{"compound": "low-density a-InGaZnO4 (ρ = 5.24 g/cm³)", "system": "O atom (bonded to 2 In and 2 Zn at 1.93 to 2.28 Å), non-defective cell, melt-quench realization 3", "method": "r²SCAN", "remark": "such values missed their lab check; a learned potential made the glass", "oxygen-17 quadrupolar coupling C_Q [MHz]": -2.28, "EFG asymmetry parameter η": 0.56}